Calculated properties

| crystal | symmetry | method | remark | magnetic moment [Bohr magnetons per atom] |
|---|---|---|---|---|
| Ga3Li3As4O12 | P21212 | DFT-r2SCAN | - | 0.0 |
| Al6Mg9Na8SiP16 | P1 | DFT-r2SCAN | - | 0.0 |
| MnIr2 | Cmcm | DFT-r2SCAN | - | 0.0 |
| GaInTeO6 | P42nm | r2SCAN+rVV10 | - | 0.0 |
| Mg3TeSe2 | Cmcm | r2SCAN+rVV10 | - | 0.0 |
| TiCu4Te4 | P-43m | DFT-r2SCAN | - | 0.0 |
| TiMn2Ca2Sr4Ge3O18 | P-3 | DFT-r2SCAN | - | 0.0 |
| Mn8Ca7Si17O48 | P1 | r2SCAN+U | - | 0.0 |
| Ti11MoSn6 | P-31m | DFT-r2SCAN | - | 0.0 |
| Sn2V2Ti7C8 | R-3m | DFT-r2SCAN | the magnetic order is undecided | 0.1 |
| PdSiSe | Pca21 | r2SCAN+rVV10 | - | 0.0 |
| Cu3Li | Pm-3m | DFT-r2SCAN | - | 0.0 |